Computed values

Q: What does WC give for In2Al2Sb3As [No. 115]?
A: The calculated smallest direct gap is 0.209 eV.

Q: What does Hartree-Fock give for MgZnCdBeSe4 [I-4]?
A: The cell volume per atom is 25.1 Å³/atom.

Task: estimate the DFT-HSE06 result for Ag2InAlSeS3 [P1].
Answer: calculated energy band gap 2.08 eV

Q: What does PET-OMat-S (machine-learned potential) give for LiMgHgP [No. 216]?
A: The formation energy is -0.33 eV/atom.